Calculated properties

La3ThW6O24 (P1), spin-unpolarized
functional: HSE06 hybrid DFT
calculated band gap: 2.21 eV

ThHfO4 (I41/a)
functional: r2SCAN meta-GGA
volume: 13.4 Å³/atom

NaCa4Hg2TlC16 (P-3m1)
functional: r2SCAN+rVV10
shear modulus: 63 GPa
Young's modulus: 153 GPa

Ba4Sn3O10 (I4/mmm)
functional: r2SCAN meta-GGA
shear modulus: 76 GPa
Young's modulus: 191 GPa

Ca3CdZnAs2Se2 (R3m)
functional: r2SCAN meta-GGA
energy of formation: -1.44 eV/atom

KLa7Pt2Rh2Te6 (P-3m1)
functional: r2SCAN+rVV10
density: 7.14 g/cm³
energy above competing phases: 28 meV/atom
cohesive energy: 5.36 eV/atom
states at Fermi level: 0.51 per eV per atom

Ca2LaV2O7 (Cmc21)
functional: r2SCAN meta-GGA
volume: 12.0 Å³/atom

CuPtO2 (Pmna)
functional: r2SCAN meta-GGA
calculated band gap: 0.75 eV

ScTi2O5 (Cmcm)
functional: r2SCAN meta-GGA
shear modulus: 73 GPa
Young's modulus: 192 GPa

Sc2ZrWReOs3(112) slab (Pmm2)
functional: r2SCAN meta-GGA
surface energy: 2.70 J/m2

Ni13Ir2O16(10-14) slab (R-3m), on: cation
functional: r2SCAN+U
adsorption energy of H2O on a metal or metalloid ion: -1.08 eV
adsorption energy of NH3 on a metal or metalloid ion: -1.67 eV
adsorption energy of H2O on a metal or metalloid ion less that of NH3: 0.58 eV

Cs2F (P-4m2)
functional: r2SCAN+rVV10
volume: 58.9 Å³/atom